Calculated properties

| formula | space group | system | theory | remark | specific surface energy [J m-2] |
|---|---|---|---|---|---|
| trigonal RaHf2N3 | No. 164 | (0001) facet | r2SCAN | - | 0.3 |
| orthorhombic Sc3RuC4 | No. 71 | (101) facet | r2SCAN | - | 2.1 |
| Ca2PI | R-3m | (10-14) surface | r2SCAN | - | 0.4 |
| orthorhombic Cs2CaCl4 | No. 55 | (001) facet | r2SCAN | - | 0.2 |
| tetragonal BeZnSn2As4 | No. 82 | (102) facet | r2SCAN | - | 0.8 |
| monoclinic ordered OsAs0.5P1.5 | No. 6 | (110) facet | r2SCAN+rVV10 | may be polar | 2.0 |
| monoclinic NaGdZn6V16O48 | No. 5 | (111) facet | r2SCAN | - | 0.6 |
| Sc4ZrN5 | I4/m | (001) surface | r2SCAN | - | 1.4 |
| hexagonal Ca6RuPd2 | No. 189 | (21-30) facet | r2SCAN | - | 0.6 |
| cubic Ti6Ta2C7 | No. 225 | (100) facet | r2SCAN | - | 1.9 |
| Mn2CoSn3 | Cmmm | (010) surface | r2SCAN | - | 1.0 |
| Ti2TaZnC2 | P63/mmc | (0001) surface | r2SCAN | - | 1.7 |